First-principles data

formula	system	method	remark	298 K activation enthalpy for the singlet channel measured from the separated-reactant asymptote [kJ mol⁻¹]
reaction of Nb(CH3)3Cl2 with HCl to form Nb(CH3)2Cl3 and CH4 in the gas phase	-	PBE0-D3(BJ)//ωB97X-D3(BJ)	the same calculation in ωB97M-V missed its lab check on activation energies	25.3
the gas-phase reaction MoOF4 + SiH(NH2)3 → MoH(O)F3 + SiF(NH2)3	second reactant: a molecular model of a hydride on nitride; surface modeled: silicon nitride	PW6B95-D3(BJ)//ωB97X-D3(BJ)	not checked against measurements; another of the model's groups binds in the highest saddle, which may lie too low	3.4